Simulation summary

At the DFT (r2SCAN) level, breyite (CaO3Si) shows an ε_STH − ε_VBM of 2.36 eV and a hole self-trapping energy of 0.97 eV.

At the DFT (r2SCAN) level, monoclinic Hf4N9RbTa2 in C2/m shows an atomic volume of 16.2 Å³ per atom.

At the PBE0 level, orthorhombic Ca2O5Y2 in Cmcm shows a calculated minimum direct energy gap of 5.93 eV, a calculated band gap with SOC of 5.84 eV, a D_calc of 4.42 g cm⁻³ and an energy relative to competing phases of 60 meV atom⁻¹.

At the DFT (r2SCAN) level, CaCoPt4AuSn in Pmmn shows a maximum on-site magnetic moment of 2.10 Bohr magnetons, a μ_0M_s of 0.00 T, a magnitude of the spin polarization at the Fermi level of 0.00 % and an energy by which FM order is favored over the best competing order of -36 meV per magnetic atom.

At the DFT (r2SCAN) level, cubic CoNi2Zn in Fm-3m (remark: the magnetic order is undecided) shows a magnetization M of 0.65 μB per atom.

At the DD-RSH-CAM, as a correction to r2SCAN+rVV10 level, the monoclinic As3Ba8K4O4Sb(121) surface in Pm shows an ionisation energy (DD-RSH-CAM) of 2.10 eV and an EA (DD-RSH-CAM) of 0.72 eV.

At the DFT (r2SCAN) level, tetragonal AgOPoY in P4/nmm shows a bulk modulus K of 72 GPa.

At the DFT (r2SCAN) level, the tetragonal Ba2C3Hf2In3O2Sc7(001) surface in P4mm shows a γ_surf of 0.23 J m-2.

At the DFT (r2SCAN) level, monoclinic AgO3P in C2/c shows a modulus of rigidity (G) of 10 GPa and an E of 26 GPa.

According to DFT (r2SCAN), triclinic AlGeSi6Ti4 in P-1 has a calculated band-gap energy of 0.00 eV.

According to hybrid DFT (HSE06), Zn3(AsO4)2 in Cmce has a formation energy from the elements of -1.41 eV per atom.

At the DFT (r2SCAN) level, monoclinic GeNiP in P2_1/c shows a modulus of rigidity (G) of 77 GPa and an E of 194 GPa.

At the r2SCAN+rVV10 level, the (100) surface of YBi22MoAs8Te24 in Cm (remark: may be polar) shows a γ_surf of 0.35 J m-2.

According to r2SCAN+U, monoclinic Cs2K5Mo3O13 in P2/c (remark: the magnetic order is undecided) has a maximum on-site magnetic moment of 0.93 Bohr magnetons, a μ_0M_s of 0.02 T and an energy by which FM order is favored over the best competing order of 0.0 meV per magnetic atom.

At the r2SCAN+rVV10 level, orthorhombic O3Sn2 in Pca2_1 shows an atomic volume of 14.8 Å³ per atom.

At the r2SCAN+U level, TlAl7Cr7SnSb8O48 in C2 shows a modulus of rigidity (G) of 109 GPa and an E of 282 GPa.